optB88-vdW//r2SCAN+rVV10 predicts that H2 adsorbed on a full inhibitor layer of acetylacetone (enol) (bound by Hacac → C5H7O2* + ½ H2; 3.4 per nm²) on bare TiN(100) (1.78 nm² cell) (remark: r2SCAN+rVV10 missed its lab check on layers' densities and losses) has a molecular ΔE_ads (negative for binding) of -0.20 eV.
RPBE//r2SCAN+rVV10 predicts that (cyclopentadienyl)tris(dimethylamido)hafnium adsorbed on Ru(0001) precovered with one monolayer of H in threefold fcc hollows (A = 1.01 nm² per cell) (remark: not checked against measurements; a lower, reacted state exists) has a molecular ΔE_ads (negative for binding) of 0.80 eV.
r2SCAN+rVV10 gives HfCl4 adsorbed on a full inhibitor layer of pyrrole (bound by pyrrole → C4H4N* + ½ H2; 4.0 per nm²) on bare copper(111) (A = 1.48 nm² per cell) (remark: not checked against measurements; the inhibitors move aside, over an unknown barrier) a molecular ΔE_ads (negative for binding) of -1.21 eV.
r2SCAN+rVV10 predicts that Mo(CO)6 adsorbed on a full inhibitor layer of butanoic acid (bound by nPrCOOH → C4H7O* + O* + ½ H2; 3.9 per nm²) on bare Mo(110) (1.54 nm² cell) (remark: not checked against measurements) has a molecular ΔE_ads (negative for binding) of -0.49 eV.
rev-vdW-DF2//r2SCAN+rVV10 predicts that aniline adsorbed on monoclinic HfO2(001) after amination to coverages of 3.8 nm⁻² bridging NH2 and 3.8 nm⁻² bridging OH (A = 1.06 nm² per cell) (remark: not checked against measurements; the slab has a lower form) has a molecular ΔE_ads (negative for binding) of -0.82 eV.
ωB97M-V//r2SCAN+rVV10 gives bis(acetylacetonato)dicarbonylruthenium adsorbed on a full inhibitor layer of (dimethylamino)trimethylsilane (bound by SiMe3(NMe2) + H* → SiC3H9* + C2H7N; 2.8 per nm²), less one molecule per cell, on amorphous SiO2 with 4.1 OH per nm² (1.45 nm² cell) (remark: not checked against measurements; crowded by its periodic images; one patch of a glass that a learned potential made; the slab has a lower form) a molecular ΔE_ads (negative for binding) of -0.84 eV.
optB88-vdW//r2SCAN+rVV10 gives aniline adsorbed on bare tetragonal W2N(001), of the β-Mo2N type (A = 1.46 nm² per cell) (remark: not checked against measurements; its electronic state is in doubt; the slab has a lower form) a molecular ΔE_ads (negative for binding) of -2.98 eV.
r2SCAN+rVV10 gives H2 adsorbed on amorphous Si3N4 with 4.3 NH2 and 4.3 NH per nm², carrying the product of N-H* + Mo(NMe2)4 → N-Mo(NMe2)3* + HNMe2 (A = 1.16 nm² per cell) (remark: not checked against measurements; one patch of a glass that a learned potential made; the reference surface relaxed to a lower form; the slab has a lower form) a molecular ΔE_ads (negative for binding) of -0.15 eV.
optB88-vdW//r2SCAN+rVV10 gives MoO2Cl2 adsorbed on a full inhibitor layer of butylphosphonic acid (bound by BuPO3H2 → PC4H10O3* + ½ H2; 5.4 per nm²), less one molecule per cell, on bare tungsten(110) (A = 1.48 nm² per cell) (remark: not checked against measurements; it binds more strongly between the inhibitors; the adsorbed precursor is ionized, so this holds only at about one per cell; the reference layer relaxed to a lower form) a molecular ΔE_ads (negative for binding) of -1.45 eV.
r2SCAN+rVV10 predicts that bis(ethylcyclopentadienyl)ruthenium adsorbed on a full inhibitor layer of aniline (bound by aniline + OH* → C6H6N* + H2O; 4.5 per nm²), less one molecule per cell, on a-Al2O3 with an OH site density of 7.2 sites/nm² (A = 1.11 nm² per cell) (remark: not checked against measurements; crowded by its periodic images; one patch of a glass that a learned potential made; the slab has a lower form) has a molecular ΔE_ads (negative for binding) of -0.73 eV.
r2SCAN+rVV10 predicts that H2O adsorbed on a full inhibitor layer of 3-hexyne (bound by hexyne + H* → C6H11*; 2.7 per nm²) on a-TiO2 with an OH site density of 4.1 sites/nm² (A = 1.46 nm² per cell) (remark: this method missed its lab check on layers' densities and losses; one patch of a glass that a learned potential made) has a molecular ΔE_ads (negative for binding) of -0.88 eV.
HSE06-D3(BJ)//r2SCAN+rVV10 gives SiHCl3 adsorbed on 2×1-reconstructed Si(100) with both atoms of each dimer terminated by one H apiece (A = 1.18 nm² per cell) (remark: not checked against measurements) a molecular ΔE_ads (negative for binding) of -0.46 eV.
rev-vdW-DF2//r2SCAN+rVV10 predicts that Mo(C6H6)2 adsorbed on a-Ta2O5 with an OH site density of 4.7 sites/nm² (A = 1.27 nm² per cell) (remark: not checked against measurements; a structure isn't fully relaxed; one patch of a glass that a learned potential made; the slab has a lower form) has a molecular ΔE_ads (negative for binding) of -0.99 eV.
r2SCAN+rVV10 predicts that MoO2Cl2 adsorbed on a full inhibitor layer of 3-hexyne (bound by hexyne + H* → C6H11*; 2.7 per nm²), less one molecule per cell, on amorphous MoO3 with 4.1 × 10¹⁴ OH/cm² (model of Mo native oxide) (A = 1.46 nm² per cell) (remark: not checked against measurements; one patch of a glass that a learned potential made) has a molecular ΔE_ads (negative for binding) of -0.72 eV.
HSE06-D3(BJ)//r2SCAN+rVV10 gives (dimethylamino)trimethylsilane adsorbed on Si0.5Ge0.5(100), with OH on each dimer's Si and H on its Ge, on alternate sides of the row (A = 1.22 nm² per cell) (remark: not checked against measurements; one random arrangement of the alloy) a molecular ΔE_ads (negative for binding) of -0.90 eV.
r2SCAN+rVV10 predicts that bis(cyclopentadienyl)dimethylhafnium adsorbed on bare Pt(111) (1.07 nm² cell) (remark: a lower, reacted state exists; its electronic state is in doubt) has a molecular ΔE_ads (negative for binding) of -2.18 eV.
optB88-vdW//r2SCAN+rVV10 gives GeH4 adsorbed on 2×1-reconstructed Ge(100) with both atoms of each dimer terminated by one H apiece (A = 1.28 nm² per cell) (remark: not checked against measurements) a molecular ΔE_ads (negative for binding) of -0.27 eV.
optB88-vdW//r2SCAN+rVV10 predicts that bis(ethylcyclopentadienyl)ruthenium adsorbed on a full inhibitor layer of acetic acid (bound by AcOH → C2H3O2* + ½ H2; 6.8 per nm²), less one molecule per cell, on bare Co(0001) (1.47 nm² cell) (remark: not checked against measurements) has a molecular ΔE_ads (negative for binding) of -1.10 eV.